Rh2RuO6 (P42/mnm) by r2SCAN -> mean Bader basin volume (Rh) 10.9 Å³, mean Bader basin volume (Ru) 10.2 Å³, mean Bader basin volume (O) 10.2 Å³
cubic CaCu7O12 (Im-3) by r2SCAN -> field gradient Vzz (Ca) 0.00 ×10²¹ V/m², field gradient Vzz (O) -15.5 ×10²¹ V/m², field gradient's asymmetry (O) 0.29, quadrupole coupling size (O) 9.58 MHz, highest NQR line (O) 2.83 MHz
tetragonal Na2BaPa2O7 (I4/mmm) by r2SCAN -> distance to the next valence band 0.00 eV
double perovskite La2FeCrO6 (P21/c) by r2SCAN+U shifted to the HSE06 gap -> onset of direct absorption at 1 per μm 3.32 eV, calculated onset above band gap 0.13 eV, onset of direct absorption at 10 per μm 3.44 eV, direct absorption at 589 nm 0.00 per μm, efficiency of an ideal solar cell 0.5 μm thick by direct absorption 2.2 %
orthorhombic Bi6FeTi4O18 (Fmm2) by r2SCAN+U -> distance to the next valence band of its spin 0.62 eV
orthorhombic Y2PdS (Cmcm) by r2SCAN -> states at the Fermi level 0.48 per eV per atom
trigonal LiTlRuCl6 (P312) by r2SCAN+rVV10 -> band centre from the valence band top (filled shells, Cl 3p) -2.81 eV
triclinic C11H12N4O (P-1) by HSE06 -> calculated band gap 4.10 eV
RbKSiSe2S (C2/m) by r2SCAN+rVV10 -> energy above hull 6 meV/atom, cohesive energy 3.71 eV/atom, density 3.11 g/cm³
triclinic (C6H10N2)Cl2 (P-1) by r2SCAN+rVV10 -> elastic constant (C45) 2.0 GPa, elastic constant (C46) 0.0 GPa, elastic constant (C56) 0.2 GPa
orthorhombic Ag3P2O7 (Imma) by HSE06 -> sizes of the largest moments within atomic spheres (Ag) 0.51 μB
Nb5Ir (Cmmm) by r2SCAN -> interband ε2 (3 eV) 17, interband ε2 (5 eV) 17
Be3(PO4)2·2H2O (C2/c) by r2SCAN -> distance to the next valence band 0.00 eV
rhombohedral KReF6 (R-3m) by r2SCAN -> magnetisation 0.19 T
tetragonal La2BiNF (I-4m2) by r2SCAN -> colour CIELAB (L*) 49, colour CIELAB (a*) 3, colour CIELAB (b*) -15, colour CIELAB (C*) 16
monoclinic W5Mo7 (P2/m) by r2SCAN -> states at Fermi level with spin-orbit coupling 0.50 per eV per atom